Q: What does DFT (r2SCAN) give for tetragonal YCo<sub>2</sub>B<sub>2</sub> [I4/mmm]?
A: The calculated band gap is 0.00 eV.

Q: What does hybrid DFT (HSE06) give for monoclinic YGeSiH<sub>4</sub>BrF<sub>2</sub> [P2/m]?
A: The calculated band gap is 3.28 eV.

As measured, SiC (4H, P63mc) has a band gap of 3.1 eV (298 K).
Q: What does DD-RSH-CAM give for orthorhombic SiC (carborundum) [Pbca]?
A: The calculated band gap is 3.84 eV.

Task: estimate the DFT-PBEsol result for TiVC2 [R-3m].
Answer: calculated band gap 0.00 eV

Q: What does hybrid DFT (HSE06) give for trigonal TmMgAgAs<sub>2</sub> [P3m1] (remark: 4f levels left out)?
A: The calculated band gap is 1.20 eV.

In the lab, GeTe (amorphous) shows an optical gap of 0.7 eV (298 K, Tauc gap).
Task: estimate the hybrid DFT (HSE06) result for orthorhombic germanium(II) telluride.
Answer: calculated band gap 0.58 eV

Task: estimate the hybrid DFT (HSE06) result for orthorhombic AgGaTeS [Pna2<sub>1</sub>].
Answer: calculated band gap 1.85 eV

Task: estimate the DFT (LDA) result for trigonal AgRh<sub>2</sub>Ir<sub>3</sub>Sb<sub>4</sub>Te<sub>2</sub>Se<sub>6</sub> [P-3].
Answer: calculated band gap 0.00 eV